DFT results

* ordered NbPtS2Te1.5Se0.5 (P1): GAM (remark: doubtful: it includes the strain energy of another functional's geometry) mixing enthalpy with respect to Cm NbPtS2Se2 and Cm NbPtS2Te2 -4.277 meV per atom